Computed values

When MgZn2Sb3 (P2_1/c, monoclinic) is calculated with r²SCAN, the E_form is -0.16 eV per atom.
We ran r²SCAN+rVV10 on BaSbSe2F (P2_1, monoclinic) and found that its volumetric mass density is 5.24 g/cm^3, its energy relative to the most stable decomposition products is 6 meV per atom and its energy of cohesion is 4.20 eV per atom.
We ran r²SCAN on NaAg3Sc4S8 (R-3m, rhombohedral) and found that its shear modulus μ is 30 GPa and its Young's modulus E is 81 GPa.
We ran r²SCAN on NaTl2BiF6 (P2_1/c, monoclinic) and found that its atomic volume is 17.9 Å3/atom.
When BAsO3 (Pna2_1, orthorhombic) is calculated with r²SCAN (remark: without LO-TO splitting), the top zone-centre optical mode is 1448 1/cm.
We ran perturbation theory (r²SCAN) on BiScTe3 (Pnma) (temperature: 600, bands: hse06, carriers: holes, doping: 19) and found that its electronic dielectric constant supplied to AMSET is 12.9.
When YCo2Si2 (C2/m, monoclinic) is calculated with r²SCAN, the volumetric mass density is 6.00 g/cm^3, the energy relative to the most stable decomposition products is 142 meV per atom, the energy of cohesion is 5.20 eV per atom and the total density of states (TDOS) at EF is 0.60 per eV per atom.
When Sc4Pt3Au (Im-3m, cubic) is calculated with r²SCAN, the total magnetic moment per atom is 0.00 μB per atom.
When PbCuOSe (P4/nmm) is calculated with r²SCAN, the total magnetic moment per atom is 0.00 μB per atom.
We ran Boltzmann equation in r²SCAN+U on Ba7Ca2Mn5O20 (C2, monoclinic) (temperature: 300) (remark: without scattering by spins) and found that its κl,avg at T = 300 K from r²SCAN+U is 0.81 W m-1 K-1, its smallest principal value of the lattice thermal conductivity tensor at 300 K from the Boltzmann transport equation with r²SCAN+U is 0.65 W m-1 K-1 and its κL,max/κL,min at 300 K from the r²SCAN+U phonon BTE is 1.40.
We ran r²SCAN on MgAl2TiN4 (Pc, monoclinic) and found that its E_form is -1.53 eV per atom.
We ran r²SCAN on Fe2RuBe2Si3 (P4/mmm) and found that its B0 is 235 GPa.
When SiB4O8 (C2, monoclinic) is calculated with DD-r²SCANH, the calculated VBM–CBM gap is 11.53 eV.
We ran G0W0@r²SCAN on SiC (silicon carbide) (Pnnm, orthorhombic) (start: r²SCAN, carriers: holes) and found that its G0W0 hole effective mass along the lightest direction is 0.66 m_0, its G₀W₀ quasiparticle hole mass in the direction of largest mass is 1.72 m_0, its assured DOS mass md* for holes from G₀W₀ is 1.61 m_0, its hole complexity factor (G0W0) is 1.9 and its assured Fermi surface complexity factor for holes from G0W0 is 1.9.
We ran r²SCAN on the (102) surface of Tl3ReO6 (P-1) and found that its surface energy σ is 0.16 J/m2.
We ran HSE on LiAl2VN4 (Pmn2_1, orthorhombic) and found that its calculated minimum vertical gap between the valence and conduction bands is 3.84 eV.
When fluorite-type thulium dihydride is calculated with r²SCAN, the E_form is -0.80 eV per atom. Experimentally, it has a formation enthalpy of -53.8 kcal/mol (from dissociation pressures).
We ran r²SCAN on antiperovskite rubidium auride oxide and found that its shear modulus μ is 10 GPa and its Young's modulus E is 26 GPa.
When a (3-1-21)-oriented surface of Ru3OsSi4 (R3, rhombohedral) is calculated with r²SCAN (remark: may be polar), the surface energy σ is 2.38 J/m2.
We ran HSE on Mg4SnAs2Se3 (I-4m2) and found that its calculated VBM–CBM gap is 1.56 eV.
When Ba6V4SeS15 (R3m, rhombohedral) is calculated with r²SCAN, the volumetric mass density is 3.83 g/cm^3, the energy relative to the most stable decomposition products is 2 meV per atom and the energy of cohesion is 4.68 eV per atom.
We ran r²SCAN+rVV10 on Tl2ZnSnTe4 (I-42m, tetragonal) and found that its shear modulus μ is 16 GPa and its Young's modulus E is 41 GPa.
When a (211)-oriented surface of MgAgAs (F-43m, cubic) is calculated with r²SCAN (remark: perhaps lowered by a distortion), the surface energy σ is 0.50 J/m2.
When a (01-18)-oriented surface of Ti3Mo4C7 (R3m, rhombohedral) is calculated with r²SCAN, the surface energy σ is 2.90 J/m2.